Calculated properties

Q: What does rVV10 give for Sc3VO4Br4 (Fmm2) (at 3 GPa)?
A: The lowest optical phonon frequency at Γ (imaginary shown as negative) is 57.24 1/cm.

Task: estimate the MACE-MPA-0+D3(BJ) (machine-learned potential) result for K2PtAs2 (Cmcm, No. 63) (on the lattice of K2PtP2) (remark: doubtful: it relaxed to a cell whose proportions differ from the given one's by over 8%).
Answer: lowest optical phonon frequency at Γ (imaginary shown as negative) 56.01 1/cm

Task: estimate the vdW-DF2 result for SnGeSi6 (Pm, No. 6) (+2.25% shear strain between [100] and [001]).
Answer: lowest optical phonon frequency at Γ (imaginary shown as negative) 58.59 1/cm

Q: What does SevenNet-0 (machine-learned potential) give for In2Ga2AsP3 (R3m, No. 160) (at 0.5 GPa)?
A: The lowest optical phonon frequency at Γ (imaginary shown as negative) is 20.60 1/cm.